First-principles data

With r2SCAN, we obtain for a nanosheet of indium monoselenide (+1% in-plane biaxial strain) an ionisation energy of 5.67 eV.
With HSE06, we obtain for a nanosheet of VSeTe (remark: doubtful) an ionisation energy of 5.70 eV.